- TiNi$_2$Ge [P6$_3$/mmc]: PBEsol stiffness matrix element C33 315.8 GPa, stiffness matrix element C44 75.03 GPa, Poisson's ratio (Voigt–Reuss–Hill average) 0.299, polycrystalline longitudinal elastic wave velocity v$_l$ 6.280 km/s, transverse acoustic velocity v$_T$ in polycrystalline form 3.364 km/s, elastic Debye temperature θ$_D$ 478.7 K
- Nb$_2$SnSe$_6$ [P-3m1]: HSE06+D3(BJ) stiffness matrix element C33 67.62 GPa, stiffness matrix element C44 23.38 GPa, Poisson's ratio (Voigt–Reuss–Hill average) 0.226
- BaFeAsO$_6$ [P312]: PBEsol (remark: not the ground state) stiffness matrix element C33 146.4 GPa, stiffness matrix element C44 39.47 GPa, highest spin moment of any atom 2.182 μB, Poisson's ratio (Voigt–Reuss–Hill average) 0.312, polycrystalline longitudinal elastic wave velocity v$_l$ 5.891 km/s, transverse acoustic velocity v$_T$ in polycrystalline form 3.077 km/s
- LaPtGe$_2$Si [I4mm]: rev-vdW-DF2 stiffness matrix element C33 147.7 GPa, stiffness matrix element C44 48.22 GPa, Poisson's ratio (Voigt–Reuss–Hill average) 0.312, polycrystalline longitudinal elastic wave velocity v$_l$ 4.340 km/s, transverse acoustic velocity v$_T$ in polycrystalline form 2.268 km/s, elastic Debye temperature θ$_D$ 277.6 K